First-principles data

When the (001) surface of W2Pt4Ni3 (C2/m) (15.1 Å film) is calculated with PBEsol+DMFT, the max. long-lived d moment (PM state) is 0.186 μB, the max. d-shell μ_inst is 1.052 μB and the effective mass enhancement is 1.270.
When a Hg-on-Ga substitution in manganese gallium germanide (MnGaGe) (P4/nmm, no. 129) (1 in 8) is calculated with PBEsol+DMFT, the max. long-lived d moment (PM state) is 2.806 μB and the max. d-shell μ_inst is 3.156 μB.